[r2SCAN+rVV10] Rb2AuBr5 (space group I4mm), 197Au Mössbauer spectrum: Mössbauer quadrupole splitting of gold = -0.32 mm/s, EFG Vzz (Au) = -3.04 ×10²¹ V/m², η of the EFG at Au = 0.00